Computed values

Pb2SnTiO6 in P4/mmm / DFT (PBEsol) / cell length a 5.645 angstrom / lattice constant c 4.016 angstrom / volumetric mass density 8.786 g cm⁻³ / nearest-neighbor distance averaged over all atoms 2.139 angstrom / distance from tin to the closest atom in its first coordination shell 2.008 angstrom / distance from tin to the furthest atom in its first coordination sphere 2.047 angstrom